DFT (PBEsol) gives CsAuTe in Pmma (-3.6% biaxial strain in the (001) plane, other dimensions held) (remark: doubtful) an average high-frequency dielectric constant of 8.103 and a direction-averaged n(0) of 2.846.
DFT (r2SCAN) gives a free-standing 2D crystal of gallium(II) selenide a hole effective mass (harmonic mean over directions) of 2.827 m0 and an average in-plane Young's modulus of the sheet of 78.26 N/m.